Simulation summary

We ran DFT (r2SCAN) on Nb3Mo3Co7 [R3m] (-1% uniaxial strain along [0001]) and found that its volume is 13 Å³/atom.